Simulation summary

triclinic CuNi2Mn3P6O24 in P1 was studied in r²SCAN+U, where its site moments (Cu) equals -1.08 μB.
Na2Pa2Te5 in Cmce was studied in r²SCAN+rVV10, where its site moments (Pa) equals 0.97 μB.
Within DFT-r2SCAN, monoclinic CuFeSb6 in C2/m is found to have a site moments (Fe) of 0.70 μB.
Within DFT-r2SCAN, tetragonal Eu4KF10 in I4/m is found to have a site moments (Eu) of 6.58 μB.
Within r²SCAN+rVV10, monoclinic ReRbCl6 in C2/c is found to have a site moments (Re) of 1.25 μB.
AgZn2MnS4 in I-42m was studied in DFT-r2SCAN, where its site moments (Ag) equals -0.08 μB, its site moments (Mn) equals 3.84 μB and its site moments (S) equals -0.06 μB.
Within r²SCAN+U, trigonal PuFeSrO6 in P-31c is found to have a site moments (Fe) of 3.96 μB and a site moments (Pu) of 1.29 μB.
Ni3Pd2AuSe8 in R3m was studied in DFT-r2SCAN, where its site moments (Ni) equals 0.48 μB.
tetragonal Ga2Ca5Sb in I4/mcm was studied in DFT-r2SCAN, where its site moments (Ga) equals 0.08 μB and its site moments (Sb) equals 0.05 μB.
Ti3SCl7 in P3 was studied in r²SCAN+U+rVV10, where its site moments (Ti) equals 0.81 μB.
tetragonal ZnEu2N2 in I4/mmm was studied in DFT-r2SCAN, where its site moments (Eu) equals 6.45 μB and its site moments (N) equals -0.10 μB.
Within DFT-r2SCAN, Na2MnPuSe4 in P2/m is found to have a site moments (Mn) of 4.41 μB and a site moments (Pu) of 4.34 μB.
Within DFT-r2SCAN, tetragonal FeHf4P in P4/mcc is found to have a site moments (Hf) of -0.14 μB and a site moments (Fe) of 1.98 μB.
Within r²SCAN+rVV10, C6H14CuN4O12 in P-1 is found to have a site moments (Cu) of 0.72 μB.
Within DFT-r2SCAN, orthorhombic GaFe3 in Immm is found to have a site moments (Ga) of -0.12 μB.
Within r²SCAN+rVV10, orthorhombic ZnEuRbS3 in Cmcm is found to have a site moments (Eu) of 6.31 μB.
orthorhombic Fe8Si2B3 in Pmmn was studied in DFT-r2SCAN, where its site moments (Si) equals -0.09 μB.
Within DFT-r2SCAN, tetragonal Cu2AgCaF8 in I-4 is found to have a site moments (Ag) of 0.54 μB.
Within DFT-r2SCAN, orthorhombic Au5MgBa12 in Immm is found to have a site moments (Mg) of 0.23 μB.
monoclinic PaCo2K3O6 in C2/m was studied in r²SCAN+U, where its site moments (Co) equals 2.64 μB.
Within DFT-r2SCAN, rhombohedral IrCaO3 in R-3c is found to have a site moments (Ir) of 0.47 μB and a site moments (O) of 0.11 μB.
Within r²SCAN+rVV10, monoclinic TiPu2Tl3Te6 in C2/m is found to have a site moments (Pu) of 4.99 μB and a site moments (Ti) of 0.92 μB.
Within r²SCAN+U, MgNbMoO6 in P42nm is found to have a site moments (Mo) of 0.55 μB.
monoclinic CeLiI4 in P2/m was studied in r²SCAN+rVV10, where its site moments (Ce) equals 1.01 μB.
Within DFT-r2SCAN, cubic AlFe4W in F-43m is found to have a site moments (W) of -0.69 μB, a site moments (Fe) of 2.42 μB and a site moments (Al) of -0.07 μB.
Within DFT-r2SCAN, tetragonal ZnPd2Y5 in I4/mcm is found to have a site moments (Zn) of 0.04 μB.
rhombohedral BeIr3Ce2 in R-3m was studied in DFT-r2SCAN, where its site moments (Ce) equals 0.37 μB and its site moments (Ir) equals -0.03 μB.
orthorhombic CuSc2Sb in Amm2 was studied in DFT-r2SCAN, where its site moments (Cu) equals 0.04 μB.
Within DFT-r2SCAN, Zr5Ga2Sn in I4/mcm is found to have a site moments (Ga) of -0.04 μB and a site moments (Sn) of -0.07 μB.
Within r²SCAN+U, monoclinic MoCr3La2Sr2O12 in C2/m is found to have a site moments (Mo) of -0.47 μB.
InVSbF6 in P3 was studied in r²SCAN+U+rVV10, where its site moments (V) equals 2.22 μB.
UTcC2 in Pnma was studied in DFT-r2SCAN, where its site moments (U) equals 0.92 μB.